formula; space group; system; method; median group speed of heat-carrying modes in the direction of poorest heat conduction [km s⁻¹]; median lifetime of heat-carrying phonons along the direction of lowest thermal conductivity [ps]
Sr2YGaS5; No. 36; T = 600 K; r2SCAN; 2.0; 8.3